{"formula": "copper", "sg": "Fm-3m", "case": "substitutional F-P pair (both on Cu sites), 3.22 Å pair in a 108-site cell, parent sites 3.57 Å apart, 4 host atoms common to both first shells", "xc": "r2SCAN", "change in relaxation volume upon pair formation [Å³]": -0.3, "maximum displacement d_max of the host atoms [Å]": 0.06, "F Bader charge [e]": -0.76, "d_min(F-Cu) [Å]": 2.25, "distance of the fluorine atom from its nominal lattice position [Å]": 0.38, "P Bader charge [e]": -0.60}
{"formula": "iridium", "sg": "Fm-3m", "case": "substitutional-interstitial Ti-C pair (Ti on the Ir site), 108-site supercell, pair separation 3.39 Å, 3 common host neighbors, C coordinated by 6 Ir", "xc": "r2SCAN", "change in relaxation volume upon pair formation [Å³]": 0.0, "maximum displacement d_max of the host atoms [Å]": 0.11, "Ti Bader charge [e]": 1.58, "d_min(Ti-Ir) [Å]": 2.68, "distance of the titanium atom from its nominal lattice position [Å]": 0.05, "C Bader charge [e]": -0.61}
{"formula": "Al", "sg": "Fm-3m", "case": "Ru-H pair (Ru on Al's site and interstitial H), 108-site supercell, 1.68 Å apart, sharing 4 host neighbours, H beside 5 Al", "xc": "r2SCAN", "change in relaxation volume upon pair formation [Å³]": -0.1, "maximum displacement d_max of the host atoms [Å]": 0.05, "Ru Bader charge [e]": -2.70, "d_min(Ru-Al) [Å]": 2.74, "distance of the ruthenium atom from its nominal lattice position [Å]": 0.04, "H Bader charge [e]": -0.84}
{"formula": "copper dialuminide", "sg": "I4/mcm", "case": "substitutional-interstitial Ti-C pair (Ti on the Al site), θ phase structure, 96-site supercell, 4.03 Å apart, sharing no host neighbours, C beside 4 Al", "xc": "r2SCAN", "change in relaxation volume upon pair formation [Å³]": 0.6, "maximum displacement d_max of the host atoms [Å]": 0.20, "Ti Bader charge [e]": 1.11, "d_min(Ti-Cu) [Å]": 2.59, "distance of the titanium atom from its nominal lattice position [Å]": 0.15, "C Bader charge [e]": -2.63}